First-principles data

Ruddlesden-Popper Ba₂ZrO₄ / G0W0@PBEsol on r2SCAN+rVV10 geometries (remark: not checked against measurements; functionals give different space groups) / computed band gap: 5.20 eV
sapphire (aluminium oxide), Auᵢ center, net spin moment: 0 μB for charge +5, 1 μB for charge +4 / HSE06 (remark: the same atoms are lower as another defect; one charge is never the lowest (negative U); an unsure charge correction; such values missed their lab check) / luminescence band width at 0 K for capture of an electron by the defect with charge +5: 0.83 eV
reaction Rh(CH2CHCH2)(CO)2(g) + 17/2 O3(g) → Rh(s) + 5 CO2(g) + 2 H2(g) + 17/2 O2(g) + 1/2 H2O(g) / optB88-vdW//rev-vdW-DF2 (remark: this method missed its lab check, putting depositions too far uphill) / ΔEel for the reaction: -29.95 eV / free energy of reaction, ΔGr, at 200 °C and a partial pressure of 1 bar for each gas: -34.04 eV / free energy of reaction, ΔGr, at 300 °C and a partial pressure of 1 bar for each gas: -34.86 eV / free energy of reaction, ΔGr, at 400 °C and a partial pressure of 1 bar for each gas: -35.67 eV
moly disilicide (MoSi₂), (4 3 1̄) face, C11b structure, unreconstructed, vicinal to (110), second lowest-energy edge termination in PBEsol at midway chemical potentials, whose least coordinated atom is Si with 5 neighbours, with 1 more Si atom per period than the crystal and its terraces would have / r2SCAN+rVV10 on rescaled PBEsol geometries (remark: not checked against measurements) / electron work function: 4.59 eV
wurtzite Al₀.₇₅Sc₀.₂₅N with 8.33% Y on the cation sublattice, (0001) thin film under -3% biaxial strain, one quasirandom Al₃₂Sc₁₂Y₄N₄₈ supercell, monodomain state / r2SCAN+rVV10 / clamped-ion piezoelectric coefficient e33: -0.69 C m⁻² / ionic contribution to the piezoelectric coefficient e33: 2.30 C m⁻² / elastic constant C33 without internal-strain relaxation: 407 GPa
gaseous GaMe2(OMe), name: methoxodimethylgallium / r2SCAN-D4//ωB97X-D3(BJ) (remark: not checked against measurements) / vertical IP: 9.18 eV / adiabatic ionization energy (AIE): 8.59 eV
a-SiN:H with 20 at.% H (Si₄₄N₆₂H₂₆ model), one HF molecule, at one cell's bottleneck, in a ring of 7 Si and 7 N atoms, centred 0.88 Å from the nearest atom of the undisturbed glass, closest contact H to H 1.09 Å, at the transition state / r2SCAN+rVV10 (remark: the glass is a bond-switching model; for the intact gas, which may also react with the glass) / q_Bader(molecule): -0.17 e / intramolecular bond distance: 1.013 angstrom / largest shift in position of a host atom: 1.24 angstrom / host strain energy: 1.70 eV
GaN in P63mc, ordered alloy with Al on 1 of 6 Ga sites, wurtzite structure, neutral Ga5AlN6 cell of symmetry P31m / r2SCAN / average cell edge a reduced to the host unit cell: 3.172 angstrom / mean c lattice constant per host cell: 5.160 angstrom / ΔV per Al atom vs. the undoped host: -2.1 Å^3
clean copper (111) surface, ordered monolayer of the amine C4H11N (R-NH2 → RNH2*, R = butyl) / BEEF-vdW on rev-vdW-DF2 geometries (remark: not checked against measurements; a small difference, which magnifies errors; at one density or more, not every molecule is bonded to the surface) / ΔE per added molecule (4.55 → 5.21 molecules/nm², ΔE < 0 favorable): -0.8 eV
amorphous Si₃N₄ with 4.3×10¹⁴ cm⁻² NH₂ and 4.3×10¹⁴ cm⁻² NH, reaction CHO2* + H* → H2 + CO2* at a full inhibitor layer of HCOOH (bound by HCOOH + NH2* → CHO2* + NH3; 4.3 per nm²), surface cell area 1.16 nm² / r2SCAN+rVV10 (remark: this method missed its lab check on layers' densities and losses; its edge-sharing tetrahedra may be unusually reactive; one patch of a glass that a learned potential made; the gaseous product is hardly bound there; the slab has a lower form) / reaction energy to the adsorbed products: 3.15 eV
sodium ad-atom on a single freestanding sheet of 2H-phase MoTe₂ / HSE06 (remark: the defect holds the carrier little better than the perfect sheet does; a charge is only barely stable; such values missed their lab check) / acceptor ionization energy (0/-1): 1.54 eV / charge-state transition level (0/-1) under the CBM: 0.03 eV / position of the 0/-1 defect transition level relative to E_vac: -3.68 eV
H_i in low-density a-InGaZnO₄ (ρ = 5.24 g/cm³), two H–Zn bonds (1.68 Å, 1.75 Å), first O neighbour of H at 2.50 Å, defect in the -1 charge state / r2SCAN (remark: a learned potential made the glass; this method's wavenumbers just missed their lab check) / maximum harmonic vibrational wavenumber of H: 1406 cm-1 / net atomic charge of H from Bader analysis: -0.41 e
gas-phase reaction Ba(dmap)2 + H2O → Ba(OH)(dmap) + Hdmap, dmap: 1-dimethylamino-2-propoxo / ωB97M-V//PBE0-D3(BJ) (remark: not checked against measurements; the saddle lies below the separated products; the reactants first form a complex; the barrier from the reactants' complex may be much higher) / ΔH‡ (298 K), one step, relative to separated reactants: -75.9 kJ/mol / GTS − ΣG(separated reactants) at 298 K and 1 bar, one step: -32 kJ/mol / GTS − ΣG(separated reactants) at 500 K and 1 bar, one step: -1 kJ/mol / GTS − ΣG(separated reactants) at 700 K and 1 bar, one step: 29 kJ/mol
hydroxylated ZrO₂ (monoclinic) (1̄11), 4.5 bridging OH/nm^2, reaction O-Hf(NEtMe)3* + H2O → O-Hf(NEtMe)2(OH)* + HNEtMe (co-reactant's ligand exchange; following O-H* + Hf(NEtMe)4 → O-Hf(NEtMe)3* + HNEtMe; the grafted Hf is bonded to two O of the surface), 1.33 nm² supercell / r2SCAN+rVV10 / TS distance between the H and N atoms that become bonded: 1.43 angstrom / TS distance between the Hf and O atoms that become bonded: 2.46 angstrom / TS bond length of the O–H bond that is cleaved: 1.13 angstrom / TS bond length of the Hf–N bond that is cleaved: 2.23 angstrom / minimum possible magnitude of the imaginary frequency at the saddle point: 450 cm-1
hydroxylated monoclinic HfO2(-111), with 2.3 terminal OH and 2.3 bridging OH per nm², Mo atom (bonded to 6 C) of intact adsorbed Mo(CO)6, coverage 0.76 per nm² / HSE06 ΔSCF on r2SCAN+rVV10 geometries (remark: not checked against measurements; a bond of the surface opens; less sure for a transition metal in a compound) / core-level Mo 3d5/2 binding-energy shift (relative to Mo bonded to 6 C in gaseous hexacarbonylmolybdenum): -1.53 eV
gas-phase oxidative addition Ir(MeCp) + CH3CH2I → Ir(C2H5)(MeCp)I / collision theory for hard spheres 5 Å across (remark: not checked against measurements; no saddle was found, and the real rate may be far lower; needs a change of spin, so may be far slower; may be far slower at low pressure; backside and radical paths weren't searched) / base-10 logarithm of an upper bound to the singlet-path bimolecular rate constant in cm³ molecule⁻¹ s⁻¹ at 100 °C in the high-pressure limit: -9.7 / base-10 logarithm of an upper bound to the singlet-path bimolecular rate constant in cm³ molecule⁻¹ s⁻¹ at 200 °C in the high-pressure limit: -9.6 / base-10 logarithm of an upper bound to the singlet-path bimolecular rate constant in cm³ molecule⁻¹ s⁻¹ at 300 °C in the high-pressure limit: -9.6 / base-10 logarithm of an upper bound to the singlet-path bimolecular rate constant in cm³ molecule⁻¹ s⁻¹ at 400 °C in the high-pressure limit: -9.5